{"formula": "Nb4C2PS", "sg": "P-6m2, #187", "case": "+1.2% isotropic strain within the (0001) plane", "xc": "PBE", "out-of-plane strain ε⊥ for the (0001) orientation [%]": -1.110}
{"formula": "LaNi2Si3", "sg": "P6/mmm", "case": "+1.6% biaxial strain in the (0001) plane", "xc": "PBEsol", "out-of-plane strain ε⊥ for the (0001) orientation [%]": -1.079}
{"formula": "TaNb2N3", "sg": "P-6m2, #187", "case": "+1.5% isotropic strain within the (0001) plane", "xc": "PBEsol", "out-of-plane strain ε⊥ for the (0001) orientation [%]": -0.525}
{"formula": "Fe5Si3", "sg": "P63/mcm, #193", "case": "+2% isotropic strain within the (0001) plane", "xc": "PBE", "out-of-plane strain ε⊥ for the (0001) orientation [%]": -0.915}
{"formula": "LiCaGaAs2", "sg": "P3m1", "case": "-1.2% biaxial strain in the (0001) plane", "xc": "PBEsol", "out-of-plane strain ε⊥ for the (0001) orientation [%]": 0.684}
{"formula": "BN", "sg": "P-6m2", "case": "-3% biaxial strain in the (0001) plane", "xc": "rev-vdW-DF2", "out-of-plane strain ε⊥ for the (0001) orientation [%]": -0.216}
{"formula": "ordered Cd0.5Hg0.5S0.5Te0.5", "sg": "R3m, #160", "case": "-1.5% isotropic strain within the (0001) plane", "xc": "PBE", "out-of-plane strain ε⊥ for the (0001) orientation [%]": 1.152}
{"formula": "In4C2Sn", "sg": "R3m, #160", "case": "+4.5% isotropic strain within the (0001) plane", "xc": "rev-vdW-DF2", "out-of-plane strain ε⊥ for the (0001) orientation [%]": -2.604}